WMo$_2$S$_3$Se$_3$ [Cm, monoclinic], atomically thin sheet, 1 layer
functional: PBE+D3(BJ)
remark: doubtful
VBM depth below vacuum: 5.17 eV

CdTiCl$_6$, atomically thin sheet
functional: r²SCAN
VBM depth below vacuum: 8.16 eV

CdPbSeTe [P3m1], (11-20) surface, 9.2 Å film
functional: HSEsol
VBM depth below vacuum: 5.25 eV

CuPt-ordered Ga$_2$AsSb, (11$\bar{2}$0) surface, 8.3 Å film
functional: LDA
VBM depth below vacuum: 4.91 eV

GaAlP2 [R3m], (11-20) surface, 3.9 Å film
functional: r²SCAN
VBM depth below vacuum: 6.11 eV

GeSiO$_4$ [Pmn2$_1$, orthorhombic], (100) surface, 5.6 Å film
functional: PBEsol
VBM depth below vacuum: 8.01 eV

β-V$_2$O$_5$, atomically thin sheet, 2 layers
functional: HSEsol
VBM depth below vacuum: 9.86 eV

Sb2SSeTe [R3m], sheet, 1 layer
functional: PBE+D3(BJ)
remark: doubtful
VBM depth below vacuum: 5.83 eV

MgPbO$_3$ [R3c, rhombohedral], (11$\bar{2}$0) surface, 10.8 Å film
functional: LDA
VBM depth below vacuum: 7.24 eV

HgCd$_2$ZnO$_4$ [P3m1, trigonal], (11$\bar{2}$0) surface, 6.9 Å film
functional: PBEsol
VBM depth below vacuum: 5.80 eV

rock-salt MgS, (001) surface, 13.1 Å film
functional: r²SCAN
VBM depth below vacuum: 5.78 eV

CuGaPCl [R3m, rhombohedral], (11$\bar{2}$0) surface, 3.9 Å film
functional: RPBE
VBM depth below vacuum: 5.54 eV

Al$_6$P$_3$Sb$_2$As [C2, monoclinic], (100) surface, 12.3 Å film
functional: PBEsol
VBM depth below vacuum: 5.10 eV

CdZnTe$_2$ [P3m1, trigonal], (11$\bar{2}$0) surface, 6.6 Å film
functional: r²SCAN
VBM depth below vacuum: 5.70 eV

CdCl2-type CoCl$_2$, atomically thin sheet, 1 layer
functional: r2SCAN+rVV10
VBM depth below vacuum: 6.90 eV

PbSe, (001)-oriented slab, about 9 Å thick, with Ba for the outermost Pb
functional: PBEsol
VBM depth below vacuum: 3.75 eV

Mg$_2$SnSiN$_4$ [I$\bar{4}$, tetragonal], (100) surface, 9.4 Å film
functional: PBE+D3
VBM depth below vacuum: 4.92 eV

Cu$_2$ClBr [Pmc2$_1$, orthorhombic], (010) surface, 19.9 Å film
functional: PBEsol
VBM depth below vacuum: 5.05 eV

TiSnSe$_4$ [Imma, orthorhombic], (110) surface, 5.2 Å film
functional: PBE
VBM depth below vacuum: 5.50 eV

trirutile MgBi$_2$O$_6$, (100) surface, 9.7 Å film
functional: r2SCAN0
VBM depth below vacuum: 9.60 eV

BN [F$\bar{4}$3m, cubic], (110) surface, 6.4 Å film
functional: PBE
VBM depth below vacuum: 6.52 eV

BaTe$_3$ [P$\bar{4}$2$_1$m, tetragonal], (100) surface, 15.8 Å film
functional: PBE+D3
VBM depth below vacuum: 4.95 eV

CsPbBr$_3$ [I4/mcm, tetragonal], (100) surface, 12.5 Å film
functional: LDA
VBM depth below vacuum: 6.31 eV
lab value: CsPbBr3 (orthorhombic perovskite, Pnma): ionisation energy = 5.3 eV (polycrystalline film, measured in air, photoelectron spectroscopy in air)

GeSb$_2$Te$_4$, atomically thin sheet
functional: PBE
VBM depth below vacuum: 4.94 eV